DFT results

DFT-LDA run on NaAgMgSiTe4 (I-4) finished: electron effective mass = 0.15 electron masses
EV93 run on Ba4SbBr5 (Immm) finished: electron effective mass = 0.52 electron masses
GGA-PBEsol run on SnSi3O8 (P3) finished: electron effective mass = 0.75 electron masses
r²SCAN run on LaGaSe2 (Pm) finished: electron effective mass = 0.49 electron masses
HSE run on aluminum vanadate (F-43m) finished: electron effective mass = 3.02 electron masses
r²SCAN run on Cs2CaI4 (I4/mmm) finished: electron effective mass = 0.61 electron masses
GGA-PBEsol run on MgZn2Hg3Se4Te2 (Cm) (remark: doubtful: the gap is so narrow that the bands may be inverted) finished: electron effective mass = 0.04 electron masses
HSE run on KAcSn2Se4 (I4/mmm) finished: electron effective mass = 0.12 electron masses
r²SCAN run on Na4Au2PBi (Amm2) (remark: doubtful) finished: electron effective mass = 0.14 electron masses
GGA-PBEsol run on MgHg2ZnSe4 (P-42m) (remark: doubtful: the gap is so narrow that the bands may be inverted) finished: electron effective mass = 0.03 electron masses
GGA-PBEsol run on Pb3Zn2Se2Te3 (R3m) (remark: doubtful: the gap is so narrow that the bands may be inverted) finished: electron effective mass = 0.40 electron masses
r²SCAN run on Sr2CaSb2 (Cmc2_1) finished: electron effective mass = 0.36 electron masses
HSE run on Zn2GeSiSb3As (P1) finished: electron effective mass = 0.15 electron masses
GGA-PBEsol run on CsZnBiF6 (P312) finished: electron effective mass = 1.05 electron masses
GGA-PBEsol run on Zn4Se3Te (Cm) finished: electron effective mass = 0.09 electron masses
r²SCAN run on BeZnGe2N4 (I-4) finished: electron effective mass = 0.26 electron masses